First-principles data

We ran LAK on r²SCAN geometries on an In atom (bonded to 5 O; 3.17 Å from the defect) at an O vacancy holding one H (charge -1; as H on metal; the missing O was bonded to 1 In, 1 Ga and 1 Zn; nearest metals Zn at 2.0 Å, In at 2.1 Å, Ga at 2.2 Å, Ga at 2.6 Å and Ga at 2.9 Å) in amorphous InGaZnO4 (remark: such values missed their lab check, which had only other elements; a learned potential made the glass; it may ionize in a larger cell; metals trap two of the electrons, and in HSE06 such forms are almost never as stable as charge +1) and found that its quadrupole coupling C_Q of ¹¹⁵In is 260 MHz.